DFT results

r2SCAN+rVV10 run on RbNbS3 (space group No. 36) finished: hole mass along the a-axis = 1.1 m_0, m*_h,b = 1.3 m_0, m_h* (∥ c) = 3.9 m_0
r2SCAN+U run on Ce2PaO4Se (space group P4/mmm) finished: 5f orbital population per Pa atom (occupied states) = 1.7, occupied Pa 5f band center relative to the Fermi level = -2.73 eV, 2p orbital population per O atom (occupied states) = 4.7, occupied O 2p band center relative to the Fermi level = -5.67 eV, 4p orbital population per Se atom (occupied states) = 4.8, occupied Se 4p band center relative to the Fermi level = -3.96 eV